We ran r²SCAN+rVV10 on tantalum selenide (TaSe4) (No. 124) (face: (1 1 0)) and found that its minimum surface energy among terminations of the (110) plane is 0.23 J/m².

We ran DFT-r2SCAN on intermetallic Hf2Ta2Rh (No. 139) (face: (1 1 0)) and found that its minimum surface energy among terminations of the (110) plane is 2.14 J/m² and its WF of the (110) termination with the lowest surface energy is 4.18 eV.

When MgIn (P4/mmm) (face: (1 1 0)) is calculated with DFT-r2SCAN, the minimum surface energy among terminations of the (110) plane is 0.51 J/m² and the WF of the (110) termination with the lowest surface energy is 4.16 eV.